DFT results

Calculations on W randomly substituted for Al in Al3Sc (Pm-3m, No. 221) (Al-site fraction 4%, overall site fraction 2.9/100, no phonons, direction-averaged) with PBEsol + Kubo-Greenwood yield a ρ_res of 63.8 micro-ohm cm and a ρ_res/c (c = defect concentration) of 22 μΩ cm per % of sites.